DFT results

1. AuAgNa2Te2 in Pmmn: HSE06 (remark: doubtful: it includes the strain energy of another functional's geometry) E − E(P-6m2 ordering) 0.753 meV per atom
2. ordered Zr2Al0.5In0.5 in Pmmn: HSE12s (remark: doubtful: it includes the strain energy of another functional's geometry) E − E(P-6m2 ordering) -4.795 meV per atom
3. GaZn4Pt2Si in P-62m: TM (remark: doubtful: it includes the strain energy of another functional's geometry) E − E(P-6m2 ordering) -17.08 meV per atom
4. Li2Ba2AsBi in Pmma: PET-OMAD-S (machine-learned potential) E − E(P-6m2 ordering) 0.346 meV per atom